monoclinic HfTeSe (#12), +1.5% biaxial strain in the (100) plane, other dimensions held; r2SCAN+D3(BJ) (remark: without LO-TO splitting); highest zone-center phonon: 200 cm-1
hexagonal ScSe (#187); PET-OMAD-S (machine-learned potential); bulk modulus: 84 GPa
tetragonal Mo₂Al (#140); DFT-r2SCAN; volume: 15.3 Å³/atom
orthorhombic MgZr₃N (#47), -1.2% uniaxial strain along [100]; DFT-HSE06; volume: 18.9 Å³/atom